Task: estimate the PBEsol result for a neutral Rh vacancy in Mg2ZrRh (space group F-43m) (32-atom cell).
Answer: density of states within about 0.4 eV of the Fermi level 0.781 states/eV per atom

Q: What does r2SCAN+rVV10 give for neutral interstitial nitrogen (N_i) in rhombohedral AlIn3Pd4 (space group R3, #146) (calculated in a cell of 32 atoms) (remark: doubtful)?
A: The density of states within about 0.4 eV of the Fermi level is 0.247 states/eV per atom.

Q: What does HSE06 give for a neutral ruthenium-on-lithium antisite defect (Ru_Li) in monoclinic RuLiO3 (space group C2/m, #12) (calculated in a cell of 30 atoms)?
A: The density of states within about 0.4 eV of the Fermi level is 0.299 states/eV per atom.

Q: What does N12 give for Ni substituting for Fe in Y2FeIr4P3 (space group P-4m2) (1 in 4)?
A: The density of states within about 0.4 eV of the Fermi level is 0.428 states/eV per atom, the spin polarisation near the Fermi level is 0.63 %, the net spin moment of the cell is 7.755 μB and the largest spin moment on one atom is 2.285 μB.

Q: What does r2SCAN give for manganese incorporated on the rhodium sublattice (Mn_Rh) in tetragonal Cu2RhSc (space group P4/mmm, #123) (1 out of 8)?
A: The density of states within about 0.4 eV of the Fermi level is 0.271 states/eV per atom, the spin polarisation near the Fermi level is -16.46 %, the net spin moment of the cell is 2.199 μB and the largest spin moment on one atom is 3.341 μB.

Q: What does r2SCAN give for silver incorporated on the rhodium sublattice (Ag_Rh) in cubic rhodium triphosphide (space group Im-3, #204) (1 out of 8)?
A: The density of states within about 0.4 eV of the Fermi level is 0.177 states/eV per atom.

Task: estimate the vdW-DF-cx result for neutral interstitial carbon (C_i) in tetragonal Sc2Y2Ge2N (space group I4/mmm, #139) (calculated in a cell of 35 atoms).
Answer: density of states within about 0.4 eV of the Fermi level 0.503 states/eV per atom

Task: estimate the r2SCAN result for CaCoSb2 (space group P4/nmm).
Answer: density of states within about 0.4 eV of the Fermi level 0.535 states/eV per atom, spin polarisation near the Fermi level -8.67 % and largest spin moment on one atom 1.040 μB

Q: What does PBEsol give for niobium incorporated on the tungsten sublattice (Nb_W) in tetragonal CoWZrSi2 (space group I-4m2, #119) (1 out of 5)?
A: The density of states within about 0.4 eV of the Fermi level is 0.863 states/eV per atom, the spin polarisation near the Fermi level is -15.56 %, the net spin moment of the cell is 6.061 μB and the largest spin moment on one atom is 0.943 μB.

Q: What does r2SCAN give for tetragonal SnIr2SrSb (space group P4/nmm, #129)?
A: The density of states within about 0.4 eV of the Fermi level is 0.551 states/eV per atom.

Task: estimate the r2SCAN result for a neutral vacant manganese site (Va_Mn) in tetragonal Co2MnSi (space group P4/mmm, #123) (calculated in a cell of 32 atoms).
Answer: density of states within about 0.4 eV of the Fermi level 0.499 states/eV per atom, net spin moment of the cell 33.28 μB and largest spin moment on one atom 3.129 μB

Q: What does r2SCAN give for a neutral vacant zinc site (Va_Zn) (next to 2 Rh and 8 Zn) in triclinic Zn11RhLa (space group P-1, #2) (calculated in a cell of 26 atoms)?
A: The density of states within about 0.4 eV of the Fermi level is 0.400 states/eV per atom.